Calculated properties

When Ag on Ir's site in IrO2 (P42/mnm) is calculated with r2SCAN meta-GGA (remark: not checked against measurements), the solution energy of Ag relative to bulk Ag and bulk Ir is 3.12 eV.
When the (-3 3 -4)/(0 3 -1) asymmetric boundary (misorientation angle 60°) in CuAl2 (θ) is calculated with r2SCAN meta-GGA, the excess volume per unit interface area is 0.06 Å.
When the polar Pca2₁ phase of ZrO2 with 6.25 cat.% La and 6.25 cat.% Ta ((001) film, biaxial strain ε = 0%, one Zr28La2Ta2O64 quasirandom cell, lowest-lying unconstrained +P to −P path found, 32 f.u.) is calculated with r2SCAN meta-GGA (remark: not checked against measurements), the transition-state energy for polarization switching, relative to the initial polar state is 17.7 meV per formula unit.
When a PKA on the O sublattice of hafnium(IV) oxide (monoclinic baddeleyite, a < b < c, β = 99°, bonded to 3 Hf, 192-atom supercell at 0 K, recoil along [1 -0.98 0.34], 17° from pointing at a bonded neighbour, impact parameter 0.6 Å to the Hf atom 2.0 Å ahead, single trajectory at 42.8 eV recoil energy) is calculated with r2SCAN molecular dynamics (remark: the pseudopotentials are a few % off in the closest collision), the PKA displacement at t = 311.56 fs is 5.24 Å, the PKA displacement at t = 469.05 fs is 5.23 Å and the PKA displacement at t = 701.54 fs is 5.38 Å.
When the transition state of the gas-phase ligand exchange PtH(CH3)2Cp + AlH3 → PtH2(CH3)Cp + AlH2(CH3) (singlet pathway, elementary step 2 of 2) is calculated with ωB97X-D3(BJ), the distance between the Al and C atoms that become bonded in the reaction is 2.00 Å and the aluminum-carbon bond order from Mayer analysis for the bond that the reaction forms is 0.91.
We ran HISS + one-dimensional multiphonon theory with HSE06 coupling on a tin substitutional on gallium neighboring a vacancy on the zinc sublattice in monoclinic indium gallium zinc oxide (P2/m) (cation-ordered structure, total magnetic moment 1 μB for q = +2 and 0 μB for q = +1) (remark: one charge is never the lowest (negative U); such values missed their lab check badly, and real capture can be far faster) and found that its direct multiphonon hole capture cross-section at 300 K, charge state +1 is 1.3e-18 cm².
When ZnEt2 adsorbed on bare tetragonal SrTiO3(001), SrO-ended (coverage 0.83 per nm², intact) is calculated with r2SCAN+rVV10 (remark: the real surface's reconstruction is left out), the net atoms-in-molecules (Bader) charge on the adsorbate is -0.17 e and the adsorbate-induced shift of the vacuum level is 0.67 eV.
When the gas-phase dissociative ionization e⁻ + RhCp(CO)(thf) → RhCp(thf)⁺ + CO + 2 e⁻ (thf: tetrahydrofuran) is calculated with PBE0-D3(BJ)//ωB97X-D3(BJ) (remark: not checked against measurements), the 0 K thermochemical limit for the reaction is 7.74 eV.
When an In atom (with a share of the trapped electrons; neighbours O at 2.13, 2.17 and 2.25 Å; nearest metal Zn at 2.65 Å; 4.25 Å from the defect) at interstitial H (charge -1; as a hydroxyl; nearest metals Zn at 2.4 Å, Zn at 2.5 Å, Zn at 2.5 Å, Zn at 2.6 Å and In at 3.0 Å) in amorphous In-Zn oxide (In:Zn = 2:1) is calculated with r2SCAN meta-GGA (remark: such values missed their lab check, which had only other elements; a learned potential made the glass; it may ionize in a larger cell; metals trap two of the electrons, and in HSE06 such forms are almost never as stable as charge +1; the sign means little, as η is near 1), the ¹¹⁵In NQCC (C_Q) is 272 MHz and the quadrupolar asymmetry parameter ηQ is 0.87.
We ran r2SCAN+rVV10//rev-vdW-DF2 on the reaction CHCCC* → CCCC* + H* on Al/Ru-terminated RuAl(110) (remark: not checked against measurements; the slab's lower magnetic state isn't used) and found that its energy change of the surface reaction, each species adsorbed on its own is -0.16 eV.
We ran LC-ωPBE-D3(BJ)/SMD//B3LYP-D4 on the aqueous-phase oxidation of GeH2(SiH3)-SiH3 (a model cluster for SiGe) with H2O2 at the Ge-Si bond (6 extra explicit H2O, [etchant] = 1 M, multistep oxidation pathway) (remark: this method missed its lab check; the change with temperature is unreliable; a lower path may exist; ωB97M-V's barriers for Ge and SiGe are far above those from measured etch rates) and found that its log10(k_Eyring/s⁻¹) per bond at 80 °C with 1 mol/L etchant is -10.8.
When the decomposition of AlH(CH3)2* to Al(CH3)2* + H* over Al/Ir-terminated IrAl(110) in the presence of preadsorbed atomic fluorine (9.8 atoms/nm²) (A = 1.02 nm²) is calculated with RPBE//rev-vdW-DF2 (remark: the surface itself rearranges; an adsorbed state may be short-lived; the layer has a lower arrangement that the search missed; the saddle has no imaginary mode on a rigid slab; the layer rearranges into a higher form than its reference, and a lower one may exist; the search may have missed a lower arrangement of the layer; may include a further rebuilding of the surface), the ETS − E(separately adsorbed products) is 0.70 eV.